Calculated properties

Sr4LaO(BO3)3 in Cm
functional: r²SCAN
mean Bader effective charge QB of Sr: 1.64 e
mean Bader effective charge QB of La: 2.18 e
mean Bader effective charge QB of B: 2.39 e
mean Bader effective charge QB of O: -1.59 e

V3O6(AsO4) in P-4m2
functional: r2SCAN+rVV10
mean Bader effective charge QB of V: 2.33 e
mean Bader effective charge QB of As: 2.89 e
mean Bader effective charge QB of O: -0.99 e

Sc3Mg2Al in P4/mmm
functional: r²SCAN
mean Bader effective charge QB of Sc: 1.07 e
mean Bader effective charge QB of Mg: -0.56 e
mean Bader effective charge QB of Al: -2.08 e

hillite (Ca2Zn(PO4)2·2H2O)
functional: r²SCAN
mean Bader effective charge QB of Ca: 1.66 e
mean Bader effective charge QB of Zn: 1.44 e
mean Bader effective charge QB of H: 0.65 e
mean Bader effective charge QB of P: 3.86 e
mean Bader effective charge QB of O: -1.51 e

HfTi4Sn in P6/mmm
functional: r²SCAN
mean Bader effective charge QB of Hf: 0.26 e
mean Bader effective charge QB of Ti: 0.32 e
mean Bader effective charge QB of Sn: -1.54 e

BaGaBi2 in P4/mmm
functional: r2SCAN+rVV10
mean Bader effective charge QB of Ba: 1.15 e
mean Bader effective charge QB of Ga: -0.10 e
mean Bader effective charge QB of Bi: -0.53 e

Sc8Fe2Zn in Imm2
functional: r²SCAN
mean Bader effective charge QB of Sc: 1.16 e
mean Bader effective charge QB of Fe: -3.30 e
mean Bader effective charge QB of Zn: -2.72 e

Nb3B2S in P63/mmc
functional: r²SCAN
mean Bader effective charge QB of Nb: 1.43 e
mean Bader effective charge QB of B: -1.54 e
mean Bader effective charge QB of S: -1.22 e

Cs2Cu2HfSe4 in C222
functional: r2SCAN+rVV10
mean Bader effective charge QB of Cs: 0.78 e
mean Bader effective charge QB of Cu: 0.31 e
mean Bader effective charge QB of Hf: 1.87 e
mean Bader effective charge QB of Se: -1.01 e

La12InSi6 in Im-3
functional: r²SCAN
mean Bader effective charge QB of La: 1.01 e
mean Bader effective charge QB of In: -2.19 e
mean Bader effective charge QB of Si: -1.52 e

Na3NbS4 in Fdd2
functional: r²SCAN
mean Bader effective charge QB of Na: 0.87 e
mean Bader effective charge QB of Nb: 1.95 e
mean Bader effective charge QB of S: -1.14 e

C13H16O5 in C2
functional: r2SCAN+rVV10
mean Bader effective charge QB of C: 0.29 e
mean Bader effective charge QB of H: 0.12 e
mean Bader effective charge QB of O: -1.14 e

FrWF6 in C2/c
functional: r2SCAN+U
mean Bader effective charge QB of Fr: 0.98 e
mean Bader effective charge QB of W: 3.18 e
mean Bader effective charge QB of F: -0.69 e

LaAl2 (lanthanum dialuminide) in P6/mmm
functional: r²SCAN
mean Bader effective charge QB of La: 1.39 e
mean Bader effective charge QB of Al: -0.70 e

Hf2WCr3 in R-3m
functional: r²SCAN
mean Bader effective charge QB of Hf: 1.33 e
mean Bader effective charge QB of W: -1.48 e
mean Bader effective charge QB of Cr: -0.39 e

La4Bi2AsS in Imma
functional: r2SCAN+rVV10
mean Bader effective charge QB of La: 1.59 e
mean Bader effective charge QB of Bi: -1.54 e
mean Bader effective charge QB of As: -1.77 e
mean Bader effective charge QB of S: -1.49 e

ScRh2Ge2 in I4/mmm
functional: r²SCAN
mean Bader effective charge QB of Sc: 1.65 e
mean Bader effective charge QB of Rh: -0.69 e
mean Bader effective charge QB of Ge: -0.13 e

Hf2Zr3Ga3 in P63/mcm
functional: r²SCAN
mean Bader effective charge QB of Hf: 1.04 e
mean Bader effective charge QB of Zr: 1.12 e
mean Bader effective charge QB of Ga: -1.81 e

MnAuInTe3 in Cmcm
functional: r2SCAN+rVV10
mean Bader effective charge QB of Mn: 0.94 e
mean Bader effective charge QB of Au: -0.38 e
mean Bader effective charge QB of In: 0.77 e
mean Bader effective charge QB of Te: -0.44 e

CrGeSbO6 in P42nm
functional: r2SCAN+U
mean Bader effective charge QB of Cr: 1.94 e
mean Bader effective charge QB of Ge: 2.58 e
mean Bader effective charge QB of Sb: 3.11 e
mean Bader effective charge QB of O: -1.27 e

C7H19CoN12 in P-1
functional: r2SCAN+rVV10
mean Bader effective charge QB of Co: 1.29 e
mean Bader effective charge QB of C: 0.22 e
mean Bader effective charge QB of N: -0.43 e
mean Bader effective charge QB of H: 0.12 e

CoNi15Ge4 in P4/mmm
functional: r²SCAN
mean Bader effective charge QB of Co: 0.27 e
mean Bader effective charge QB of Ni: -0.07 e
mean Bader effective charge QB of Ge: 0.21 e

Zr2FeCo3 in R-3m
functional: r²SCAN
mean Bader effective charge QB of Zr: 1.39 e
mean Bader effective charge QB of Fe: -0.41 e
mean Bader effective charge QB of Co: -0.79 e

CuAu8In2 in C2/m
functional: r²SCAN
mean Bader effective charge QB of Cu: 0.36 e
mean Bader effective charge QB of Au: -0.28 e
mean Bader effective charge QB of In: 0.94 e

U3ScSb5 in P63/mcm
functional: r2SCAN+rVV10
mean Bader effective charge QB of U: 1.40 e
mean Bader effective charge QB of Sc: 1.45 e
mean Bader effective charge QB of Sb: -1.13 e

C5H4O4 in Cmcm
functional: r2SCAN+rVV10
mean Bader effective charge QB of C: 0.61 e
mean Bader effective charge QB of H: 0.13 e
mean Bader effective charge QB of O: -0.89 e

double perovskite NaSm2IrO6
functional: r²SCAN
mean Bader effective charge QB of Na: 0.86 e
mean Bader effective charge QB of Sm: 2.21 e
mean Bader effective charge QB of Ir: 1.99 e
mean Bader effective charge QB of O: -1.21 e

ScHfZr14 in Amm2
functional: r²SCAN
mean Bader effective charge QB of Sc: 0.98 e
mean Bader effective charge QB of Hf: 0.05 e
mean Bader effective charge QB of Zr: -0.07 e

LaRhCuGa2 in I-4m2
functional: r²SCAN
mean Bader effective charge QB of La: 1.56 e
mean Bader effective charge QB of Rh: -0.96 e
mean Bader effective charge QB of Cu: -0.35 e
mean Bader effective charge QB of Ga: -0.13 e

SrCaCuGe3 in Fmmm
functional: r²SCAN
mean Bader effective charge QB of Sr: 1.37 e
mean Bader effective charge QB of Ca: 1.43 e
mean Bader effective charge QB of Cu: -0.40 e
mean Bader effective charge QB of Ge: -0.80 e

Pu3O5N in C2/c
functional: r2SCAN+U
mean Bader effective charge QB of Pu: 2.47 e
mean Bader effective charge QB of N: -1.26 e
mean Bader effective charge QB of O: -1.23 e

Ba2Pd4ZnIn3 in P-4m2
functional: r²SCAN
mean Bader effective charge QB of Ba: 1.29 e
mean Bader effective charge QB of Pd: -0.87 e
mean Bader effective charge QB of Zn: 0.13 e
mean Bader effective charge QB of In: 0.26 e